DFT results

At the r2SCAN+rVV10 level, CuGa3As2Te2 (P-4m2) shows a shear modulus of 35.8 GPa, a tensile modulus of 90.8 GPa, a Poisson's ratio ν of 0.27, a mass density of 5.71 g/cm³, a bulk modulus of 65.7 GPa and a universal anisotropy index A^U of 0.50.